Relaxed structures from a DFT study of Bi at the coincidence interface of Mo(110) with TiN(001)

They can include metastable forms and reference structures, such as a clean host or a free molecule. Learned potentials proposed many of the starting structures, and made any amorphous part.

A periodic cell (BiMo69N40Ti40), relaxed in r2SCAN with the first 32 atoms held:
150
Lattice="8.1857 0 0 1.819 10.29 0 0 0 22.2019" pbc="T T T"
N 4.09 0.006 18.455
N 6.087 2.063 18.514
N 3.911 8.24 18.514
N 8.182 0.006 18.633
Ti 6.169 0.065 18.627
Ti 4.034 2.012 18.583
Ti 6.021 4.099 18.626
Ti 3.978 6.204 18.626
Ti 5.964 8.291 18.583
Ti 3.829 10.238 18.627
N 2.019 2.012 18.674
Ti 8.172 2.114 18.725
N 4.009 4.093 18.707
N 8.087 4.115 18.713
Ti 1.993 4.153 18.685
N 1.911 6.188 18.713
N 5.989 6.21 18.707
Ti 8.005 6.15 18.685
Ti 1.826 8.189 18.725
N 7.979 8.291 18.674
Mo 4.085 3.926 20.912
Mo 5.914 6.377 20.912
Mo 2.296 1.406 21.02
Mo 7.702 8.897 21.02
Mo 7.676 1.219 21.227
Mo 5.025 1.287 21.184
Mo 6.89 3.856 21.203
Mo 3.109 6.447 21.203
Mo 4.973 9.016 21.184
Mo 2.322 9.084 21.227
Mo 1.296 3.853 21.275
Mo 8.702 6.45 21.275
Mo 4.092 0.002 1.062
Mo 3.182 2.603 1.107
Mo 5.881 2.575 1.093
Mo 2.307 5.14 1.145
Mo 5.006 5.146 1.092
Mo 7.699 5.154 1.147
Mo 4.12 7.718 1.094
Mo 6.823 7.696 1.108
Mo 1.376 0.046 1.153
Mo 0.46 2.55 1.169
Mo 9.545 7.746 1.168
Mo 8.631 10.252 1.156
Mo 2.294 1.28 3.342
Mo 5.002 1.288 3.347
Mo 6.816 3.855 3.346
Mo 3.2 6.425 3.342
Mo 5.904 6.433 3.341
Mo 8.643 6.433 3.342
Mo 2.29 9.009 3.347
Mo 7.711 9.012 3.339
Mo 7.723 1.283 3.366
Mo 1.373 3.845 3.351
Mo 4.101 3.861 3.357
Mo 5.016 8.998 3.357
Mo 7.707 5.094 5.505
Mo 1.388 7.76 5.494
Mo 1.373 0 5.585
Mo 4.091 0.005 5.56
Mo 6.813 0.003 5.588
Mo 0.472 2.546 5.565
Mo 3.208 2.564 5.585
Mo 5.908 2.557 5.57
Mo 2.288 5.134 5.561
Mo 5.008 5.13 5.577
Mo 4.109 7.721 5.552
Mo 6.816 7.709 5.6
Mo 2.293 1.257 7.788
Mo 7.742 1.252 7.809
Mo 5.041 1.35 7.845
Mo 1.397 3.723 7.8
Mo 6.903 3.833 7.785
Mo 4.119 3.865 7.827
Mo 3.224 6.388 7.755
Mo 5.842 6.414 7.836
Bi 8.681 6.457 7.817
Mo 2.274 9.018 7.811
Mo 4.962 8.965 7.84
Mo 7.664 9.088 7.802
Mo 6.388 0.154 9.995
Mo 3.731 2.032 10.048
Mo 8.364 2.42 10.008
Mo 3.592 10.152 9.987
Mo 5.725 4.056 10.094
Mo 2.26 4.446 10.098
Mo 4.26 6.293 10.096
Mo 1.684 7.929 10.083
Mo 6.223 8.327 10.056
Mo 7.714 5.864 10.241
Ti 4.08 0.018 12.084
Ti 8.175 0.016 12.115
Ti 1.988 2.088 12.142
Ti 6.081 2.067 12.131
Ti 3.905 8.255 12.145
N 2.021 0.01 12.186
N 6.143 0.021 12.188
N 4.02 2.058 12.217
N 8.141 2.08 12.202
Ti 3.986 4.137 12.207
Ti 8.086 4.121 12.176
Ti 1.9 6.187 12.205
Ti 5.989 6.187 12.228
N 1.845 8.239 12.225
Ti 7.987 8.237 12.159
N 5.958 8.268 12.234
N 1.95 4.145 12.278
N 6.019 4.099 12.277
N 3.951 6.212 12.271
N 8.029 6.17 12.299
Ti 2.031 0.011 14.29
N 4.084 0.014 14.26
Ti 6.138 0.02 14.291
N 8.178 0.014 14.295
N 1.99 2.07 14.323
Ti 4.034 2.058 14.311
N 6.087 2.065 14.29
Ti 8.135 2.071 14.305
Ti 8.033 6.178 14.348
Ti 1.852 8.245 14.311
N 3.902 8.25 14.299
N 7.997 8.245 14.328
Ti 5.955 8.26 14.318
Ti 1.95 4.132 14.369
N 3.991 4.126 14.363
Ti 6.035 4.112 14.358
N 8.085 4.125 14.361
N 1.902 6.188 14.361
Ti 3.95 6.196 14.354
N 5.994 6.186 14.374
Ti 4.086 0.011 16.444
N 2.037 0.01 16.452
N 6.138 0.009 16.452
Ti 8.181 0.009 16.493
Ti 1.983 2.06 16.511
N 4.04 2.065 16.457
Ti 6.099 2.056 16.462
N 8.137 2.063 16.487
N 1.946 4.123 16.533
Ti 3.989 4.119 16.538
N 6.046 4.125 16.503
Ti 8.097 4.114 16.529
Ti 1.895 6.193 16.519
N 3.948 6.183 16.501
Ti 6.004 6.188 16.543
N 8.046 6.186 16.528
N 1.855 8.247 16.492
N 5.952 8.245 16.459
Ti 3.894 8.251 16.462
Ti 8.009 8.251 16.515
